Simulation summary

compound, space group, method, bulk modulus [GPa]
AuO, #14, r2SCAN, 90